{"formula": "zincblende GaN", "sg": "F4̄3m, cubic", "xc": "RS-DDH", "calculated band gap [eV]": 3.07, "experiment": "band gap 3.3 eV (zincblende, 0 K)"}
{"formula": "monoclinic ordered Sc₀.₂₅Ga₀.₅Al₀.₂₅N", "sg": "P2/m, monoclinic", "case": "on the lattice of ScIn2AlN4", "xc": "PBEsol", "calculated band gap [eV]": 0.79}
{"formula": "cubic CdS", "sg": "F4̄3m, cubic", "case": "-0.75% uniaxial strain along [111]", "xc": "r2SCAN", "calculated band gap [eV]": 1.51, "experiment": "unstrained CdS (sphalerite, F-43m): band gap 2.42 eV (298 K)"}
{"formula": "monoclinic Cd₃Ga₃Bi₃SeS₂", "sg": "Cm, monoclinic", "xc": "r2SCAN", "calculated band gap [eV]": 0.00}
{"formula": "half-Heusler HfRhBi", "case": "on the lattice of HfRhSb", "xc": "DD-PBE0", "calculated band gap [eV]": 0.92}
{"formula": "rhombohedral KLa₂FeO₆", "sg": "R3̄, rhombohedral", "xc": "PBEsol+SOC", "calculated band gap [eV]": 0.67}
{"formula": "orthorhombic FeRu₃Ga₁₂", "sg": "Amm2, orthorhombic", "xc": "HSE06", "calculated band gap [eV]": 0.78}
{"formula": "monoclinic ordered ScTa₀.₅Nb₀.₅O₄", "sg": "C2, monoclinic", "xc": "optB88-vdW", "calculated band gap [eV]": 3.31}
{"formula": "CdInPSe", "sg": "R3m", "xc": "LDA", "calculated band gap [eV]": 0.24}
{"formula": "Ba2SrS3", "sg": "Immm", "xc": "PBEsol", "calculated band gap [eV]": 2.07}
{"formula": "monoclinic CdInGaSe₂Te₂", "sg": "C2, monoclinic", "case": "at 4 GPa", "xc": "HSEsol", "calculated band gap [eV]": 1.85}
{"formula": "monoclinic Ba₂Cu₂SSe₂", "sg": "C2/m, monoclinic", "xc": "LC-ωPBE", "calculated band gap [eV]": 6.55}
{"formula": "tetragonal MnFe₇N₂", "sg": "I4/mmm, tetragonal", "xc": "HSE06", "calculated band gap [eV]": 0.00}
{"formula": "spinel MgIn₂Se₄", "xc": "DD-RSH-CAM", "calculated band gap [eV]": 2.09}
{"formula": "tetragonal Na₂BaSnO₄", "sg": "I4̄2m, tetragonal", "xc": "HSE06", "calculated band gap [eV]": 4.20}
{"formula": "PtNiCuAl2", "sg": "Cm", "xc": "HSE06", "calculated band gap [eV]": 0.00}
{"formula": "monoclinic Ag₂ZnSiS₃Se", "sg": "Cm, monoclinic", "xc": "LAK", "calculated band gap [eV]": 1.69}
{"formula": "rhombohedral Ti₃C₂", "sg": "R3̄c, rhombohedral", "xc": "HSE06", "calculated band gap [eV]": 0.00}
{"formula": "trigonal CsZnBiF₆", "sg": "P312, trigonal", "case": "-1.5% biaxial strain in the (10-10) plane, other dimensions held", "xc": "evGW0@PBEsol", "calculated band gap [eV]": 7.76}
{"formula": "trigonal ordered In₁.₅Al₁.₅NSb₂", "sg": "P3m1, trigonal", "xc": "r2SCAN", "calculated band gap [eV]": 0.00}
{"formula": "tetragonal NbPd", "sg": "P4/mmm, tetragonal", "xc": "AM05+SOC", "calculated band gap [eV]": 0.00}
{"formula": "ZrPtS2Se2", "sg": "P-3m1", "xc": "r²SCAN+D3(BJ)", "calculated band gap [eV]": 0.42}
{"formula": "rhombohedral ordered MgS₀.₂Se₀.₂Te₀.₆", "sg": "R3m, rhombohedral", "case": "-0.8% uniaxial strain along [0001]", "xc": "evGW0@r²SCAN", "calculated band gap [eV]": 3.28}
{"formula": "trigonal ordered Mg₀.₅Cd₀.₂₅Hg₀.₂₅Te", "sg": "P3m1, trigonal", "case": "+2% biaxial strain in the (0001) plane, other dimensions held", "xc": "TASK", "calculated band gap [eV]": 1.19}
{"formula": "tetragonal ordered Si₀.₁₂₅Ge₀.₈₇₅", "sg": "P4̄m2, tetragonal", "xc": "HSE06", "calculated band gap [eV]": 0.82}
{"formula": "Sc4PAs3", "sg": "Cmmm", "case": "-3% uniaxial strain along [010]", "xc": "HSE06", "calculated band gap [eV]": 0.00}
{"formula": "trigonal In₅GaSb₅As", "sg": "P3m1, trigonal", "xc": "HSE06", "calculated band gap [eV]": 0.00}
{"formula": "monoclinic PdTeO₄", "sg": "C2/c, monoclinic", "xc": "HSE06", "calculated band gap [eV]": 2.17}
{"formula": "tetragonal ordered Mg₀.₄Zn₀.₆Te", "sg": "I4/mmm, tetragonal", "xc": "HSE06", "calculated band gap [eV]": 0.00}
{"formula": "tetragonal HfNi₆Sb", "sg": "P4/mmm, tetragonal", "xc": "LDA", "calculated band gap [eV]": 0.00}
{"formula": "La4Pt3O8", "sg": "I4/mmm", "xc": "r2SCAN", "calculated band gap [eV]": 0.00}
{"formula": "cubic Cs₂LiAlCl₆", "sg": "Fm3̄m, cubic", "case": "+2.25% biaxial strain in the (111) plane, other dimensions held", "xc": "LDA", "calculated band gap [eV]": 3.61}